{"formula": "homogeneous gas reaction in which SiHCl₃ and Zn(C₂H₅)₂ swap ligands to yield SiCl₃CH₂CH₃ and ZnH(C₂H₅)", "xc": "ωB97M-V//ωB97X-D3(BJ)", "remark": "not checked against measurements", "enthalpy of reaction at 298 K [kJ/mol]": -51.3, "reaction free energy ΔG at 100 °C and 1 bar [kJ/mol]": -49.2, "reaction free energy ΔG at 200 °C and 1 bar [kJ/mol]": -49.1, "reaction free energy ΔG at 300 °C and 1 bar [kJ/mol]": -49.2, "reaction free energy ΔG at 400 °C and 1 bar [kJ/mol]": -49.4}
{"formula": "gas-phase reaction Ag(dmap) + H2O → Ag(OH) + Hdmap", "case": "dmap: 1-dimethylamino-2-propoxo", "xc": "r2SCAN-D4//PBE0-D3(BJ)", "remark": "not checked against measurements", "reaction enthalpy at 298 K [kJ/mol]": 39.4}
{"formula": "homogeneous gas reaction in which Rh(CH₂CHCH₂)(CO)₂ and AlH₃ swap ligands to yield RhH(CO)₂ and AlH₂(CH₂CHCH₂)", "xc": "ωB97M-V//ωB97X-D3(BJ)", "remark": "not checked against measurements", "enthalpy of reaction at 298 K [kJ/mol]": 87.5, "reaction free energy ΔG at 100 °C and 1 bar [kJ/mol]": 69.4, "reaction free energy ΔG at 200 °C and 1 bar [kJ/mol]": 64.1, "reaction free energy ΔG at 300 °C and 1 bar [kJ/mol]": 58.7, "reaction free energy ΔG at 400 °C and 1 bar [kJ/mol]": 53.3}
{"formula": "gas-phase reaction GaH2Et → GaH3 + C2H4", "xc": "CCSD(T)//PBE0-D3(BJ)", "remark": "not checked against measurements", "reaction enthalpy at 298 K [kJ/mol]": 109.9}